compound, space group, theory, theoretical lowest direct bandgap [eV]
Ba5P2O2, "Ima2, No. 46", DFT-r2SCAN, 1.53